Computed values

1. Cu3 Rh1 [I4/mmm]: vdW-DF3-opt1 electronic density of states near the Fermi level (within about 0.2 eV) 0.684 states/eV per atom, average electron speed at the Fermi level 2.233 10⁵ m/s